{"compound": "KAgCdSe2", "space_group": "#13", "method": "r2SCAN+D4", "effective mass of electrons [mₑ]": 0.32}
{"compound": "SrCd2F6", "space_group": "#162", "method": "LDA", "effective mass of electrons [mₑ]": 0.52}
{"compound": "Ag2Al2SSe3", "space_group": "#5", "method": "SOGGA11", "effective mass of electrons [mₑ]": 0.22}
{"compound": "CdMg2S2Se", "space_group": "#44", "method": "r2SCAN+D4", "effective mass of electrons [mₑ]": 0.23}